When MoNaO6Re2 (P-1, triclinic) (no spin) is calculated with r²SCAN, the computed least direct gap is 0.79 eV.
When HMnO5S (C2/c, monoclinic) is calculated with r2SCAN+U, the density is 3.16 g/cm³ and the energy above competing phases is -17 meV/atom.
When Ni3P5W (Imm2, orthorhombic) is calculated with r2SCAN+rVV10, the formation energy is -0.21 eV/atom.
We ran r²SCAN on Co2GeSn2 (P-3m1, trigonal) and found that its volume is 19.6 Å³/atom.
When Bi6Mg10MnTe2 (P3m1, trigonal) is calculated with HSE, the computed band gap is 0.00 eV.
When CaScCH (P6_3mc, hexagonal) is calculated with r²SCAN, the magnetic moment is 0.00 μB/atom.
We ran r2SCAN+U on CsF6V2 (Imma, orthorhombic) and found that its largest atomic moment is 2.02 μB, its magnetisation is 0.40 T, its size of the spin polarisation at Fermi level is 100 % and its lead of parallel spins over the best other order is 12 meV per magnetic atom.
We ran r2SCAN+rVV10 on InPS2Si (P2_12_12, orthorhombic) and found that its density is 3.15 g/cm³, its energy above competing phases is 58 meV/atom and its cohesive energy is 3.97 eV/atom.
When Ag3Sn5Bi2 (P4/mmm) is calculated with r2SCAN+rVV10, the density is 8.71 g/cm³, the energy above competing phases is 149 meV/atom, the cohesive energy is 3.04 eV/atom and the states at Fermi level is 0.44 per eV per atom.
We ran r²SCAN on O3SrZr (R-3m, rhombohedral) and found that its computed band gap is 2.58 eV.
We ran r²SCAN on N4Nb5 (P31m, trigonal) and found that its density is 8.28 g/cm³, its energy above competing phases is 49 meV/atom, its cohesive energy is 6.90 eV/atom and its states at Fermi level is 0.29 per eV per atom.
When Cs4SiTe4 (P-43n, cubic) is calculated with r²SCAN, the shear modulus is 5 GPa and the Young's modulus is 13 GPa.